DFT results

Calculations on Ba2NF in R-3m (at 6 GPa) with evGW0@r2SCAN yield a theoretical min. direct gap of 1.722 eV.